r²SCAN+rVV10 run on α-cristobalite SiO2(101) with a surface Si-H density of 4.9 nm⁻², butanethiol adsorbed, supercell area of 1.63 nm² (remark: not checked against measurements) finished: adsorption energy for molecular (undissociated) adsorption, negative if favorable = -0.42 eV
optB88-vdW//r²SCAN+rVV10 run on amorphous Si3N4 with 4.3 NH2 and 4.3 NH per nm², HfCl4 adsorbed on a full inhibitor layer of hexafluoroacetylacetone (enol) (bound by Hhfac + NH2* → C5HO2F6* + NH3; 1.7 per nm²), 1.16 nm² cell (remark: not checked against measurements; one patch of a glass that a learned potential made; the slab has a lower form) finished: adsorption energy for molecular (undissociated) adsorption, negative if favorable = -0.83 eV
r²SCAN+rVV10 run on amorphous HfO2 with 6.7 OH/nm², MoO2Cl2 adsorbed on a full inhibitor layer of (dimethylamino)trimethylsilane (bound by SiMe3(NMe2) + H* → SiC3H9* + C2H7N; 2.5 per nm²), supercell area of 1.19 nm² (remark: not checked against measurements; one patch of a glass that a learned potential made) finished: adsorption energy for molecular (undissociated) adsorption, negative if favorable = -1.19 eV
optB88-vdW//r²SCAN+rVV10 run on clean W(110), bis(ethylcyclopentadienyl)ruthenium adsorbed on a full inhibitor layer of butanal (bound by butanal → C4H7O* + ½ H2; 4.0 per nm²), less one molecule per cell,, supercell area of 1.48 nm² (remark: not checked against measurements) finished: adsorption energy for molecular (undissociated) adsorption, negative if favorable = -1.10 eV
rev-vdW-DF2//r²SCAN+rVV10 run on clean Ru(0001), butyltrihydroxysilane adsorbed, supercell area of 1.01 nm² (remark: this method missed its lab check on desorption) finished: adsorption energy for molecular (undissociated) adsorption, negative if favorable = -1.33 eV
RPBE//r²SCAN+rVV10 run on clean TiN(100), 1,3-diisopropylimidazol-2-ylidene adsorbed, supercell area of 1.16 nm² (remark: not checked against measurements; crowded by its periodic images) finished: adsorption energy for molecular (undissociated) adsorption, negative if favorable = 0.11 eV
rev-vdW-DF2//r²SCAN+rVV10 run on clean Mo(110), tetrakis(dimethylamido)hafnium adsorbed on a full inhibitor layer of butylphosphonic acid (bound by BuPO3H2 → PC4H10O3* + ½ H2; 5.9 per nm²), less one molecule per cell,, supercell area of 1.54 nm² (remark: not checked against measurements; the reference layer relaxed to a lower form) finished: adsorption energy for molecular (undissociated) adsorption, negative if favorable = -0.49 eV
optB88-vdW//r²SCAN+rVV10 run on bare Cu(111), bis(cyclopentadienyl)cobalt adsorbed on a full inhibitor layer of butanethiol (bound by BuSH → C4H9S* + ½ H2; 6.1 per nm²), 1.48 nm² cell (remark: not checked against measurements) finished: adsorption energy for molecular (undissociated) adsorption, negative if favorable = -0.50 eV